DFT results

We ran DFT-PBEsol on tetragonal Ag2 Ga1 Se4 Y1 (I-4, No. 82) (remark: doubtful) and found that its hole effective mass m_h* harmonically averaged over directions is 1.662 m0.

When PbCd5Te5S (R3) is calculated with DFT (LDA) (remark: doubtful: it includes the strain energy of another functional's geometry), the E_form is -0.3 eV per atom.